First-principles data

perovskite FeTiO3 (Pnma) | r2SCAN+U | net spin moment 0.00 μB/atom
orthorhombic Cs2TaSbTe2 (Cmcm) | PBE | net spin moment 0.00 μB/atom